Calculated properties

- TlSe-type In0.5Ga0.5Se in I4/mcm: LDA ΔE_f -0.5 eV per atom